DFT results

r2SCAN meta-GGA predicts that the tetragonal MoGeSi (100) surface in No. 107 (11.5 Å slab) has a surface energy of 2.44 J/m².

GGA-PBE predicts that the tetragonal ordered Ta$_{0.5}$Nb$_{0.5}$Ru (110) surface in No. 123 (8.7 Å slab) has a surface energy of 2.36 J/m².